Calculated properties

formula, space group, system, functional, remark, result
O4Sb2Zn, P4_2/mbc, "substitutional Al impurity at the Zn site (Al(Zn)), on 1 of 4 sublattice sites", PBE, -, lattice constant a 8.476 Å; lattice constant c 6.029 Å; mean distance from the doped site to its 6 nearest neighbours 1.945 Å; change in volume per atom -5.690 %
scandium indium gallium oxide (ScIn2GaO6), P-6m2, -, PBE, doubtful, hole mass (harmonic mean over directions) 1.780 m_e
scandium indium carbide (ScIn3C3), P-6m2, -, PBEsol, -, lowest optical phonon at the zone centre (negative if imaginary) 54.56 cm⁻¹
L11 PtCo, R-3m, "(11-20) surface, 6.8 Å film", MACE-MPA-0 (machine-learned potential), -, surface energy 2.05 J/m2
Nb-W-Mo compound NbWMo, P3m1, "substitutional Zr impurity at the Nb site (Zr(Nb)), on 1 of 9 sublattice sites", PET-OMAD-S (machine-learned potential), -, substitution energy 0.40 eV
aluminum boride (AlB2), P6/mmm, "(11-20) facet, 12.0-Å-thick slab", PBEsol, -, surface energy 2.31 J/m2
(100)-oriented AsIn2Sb surface, Pmn2_1, 4.5-Å-thick slab, PBE+D3(BJ), -, electron affinity 3.65 eV
GeN8Si5, Pm, "substitutional Ga impurity at the Si site (Ga(Si)) (site 4 of 5), on 1 of 10 sublattice sites", LDA, "doubtful: the moment doesn't fit the electron count, so bands are partly filled on this k-mesh", net spin moment of the cell 0.654 μB; largest spin moment on one atom 0.195 μB
palladium telluride (PdTe2), P-3m1, "(10-10) facet, 7.0-Å-thick slab", r2SCAN+rVV10, -, density of states within about 0.2 eV of the Fermi level 0.223 states/eV per atom
LiBeAs, P4/nmm, "(100) surface, 9.4 Å film", SCAN, -, ionization energy 4.43 eV
CdHgSTe, R3m, "(11-20) surface, 6.6 Å film", LDA, -, calculated smallest direct gap 0.968 eV
SSeV, P6_3mc, "two-dimensional (2D) nanosheet, thickness 1 layer", LDA, doubtful: it includes the strain energy of another functional's geometry, energy of formation -0.83 eV/atom
(100)-oriented Cd3SSeTe surface, Imm2, 4.4-Å-thick slab, r²SCAN, doubtful: it includes the strain energy of another functional's geometry, surface energy 0.29 J/m2
tetradymite-type Bi2Se2Te, -, "two-dimensional (2D) nanosheet, 2 monolayers", PET-OMat-S+D3(BJ) (machine-learned potential), -, cleavage energy 0.35 J/m2
lithium gallium aluminum oxide (Li3GaAl2O6), C2/m, "substitutional Cd impurity at the Al site (Cd(Al)), on 1 of 6 sublattice sites", PBEsol, -, calculated widest gap near the Fermi level 3.910 eV; calculated gap between filled and empty levels 0.000 eV
yttrium bismuth oxide (Y2BiO2), I4/mmm, "(100) facet, 9.7-Å-thick slab", PBE, -, density of states within about 0.2 eV of the Fermi level 0.198 states/eV per atom
Al-Cu compound Al2Cu, P-3m1, "(10-10) facet, 12.5-Å-thick slab", PBE, -, density of states within about 0.2 eV of the Fermi level 0.353 states/eV per atom
(11-20)-oriented Al5P3Sb2 surface, R3m, 4.1-Å-thick slab, PBE, -, ionization energy 5.58 eV
titanium silicide (TiSi), -, "(100) surface slab, thickness ~7 Å, Zr replacing the outermost Ti atoms", PBEsol, -, work function 3.64 eV
HfZrN2Cl2, R3m, "sheet, 1 layer", PBE, doubtful, electron affinity 4.77 eV
tantalum platinum selenide (TaPtSe4), P-3m1, "neutral Ta interstitial (Ta(i)), 24-atom cell, μ_i = μ_i(pure element)", PET-MAD-S 1.6 (machine-learned potential), doubtful: it includes the strain energy of another functional's geometry, defect formation energy 0.19 eV
(11-20)-oriented AsGa2N surface, R3m, 3.6-Å-thick slab, PBEsol, -, electron affinity 4.01 eV
In2GaAlO6, Cm, "neutral O vacancy (site 1 of 6), 30-atom cell, from the pure elements", PW91, doubtful: it includes the strain energy of another functional's geometry, defect formation energy 3.61 eV
In2Ga2AlP5, Cm, -, SevenNet-l3i5 (machine-learned potential), -, volume 22.9 Å³/atom
Al2AsIn2P2Sb, Pmm2, -, PBE, -, mean distance from Al to its 4 nearest neighbours 2.509 Å
PdNiSi, P3m1, "(11-20) surface, 7.9 Å film", LDA, -, density of states within about 0.2 eV of the Fermi level 0.584 states/eV per atom
Ru2CoAl3, Cmmm, "neutral Ru vacancy, 24-atom cell", r2SCAN+rVV10, doubtful, density of states within about 0.4 eV of the Fermi level 0.494 states/eV per atom
(100)-oriented BiCuOSe surface, P4/nmm, 7.9-Å-thick slab, PBEsol, -, electron affinity 3.90 eV
(100)-oriented SeTe5Zn6 surface, C2, 19.1-Å-thick slab, HSE06@PBE, -, ionization energy 5.68 eV
niobium nitride (NbN), I4_1md, "(110) facet, 7.1-Å-thick slab", HSE06, -, calculated smallest direct gap 0.544 eV
potassium lanthanum hafnium oxide (KLaHf2O6), Imm2, "(100) facet, 5.9-Å-thick slab", PBE, -, surface energy 0.86 J/m2
calcium gallium sulfide (CaGa2S4), Cccm, "neutral interstitial F atom (F(i)), 28-atom simulation cell", PBEsol, -, largest shift of a host atom 0.478 Å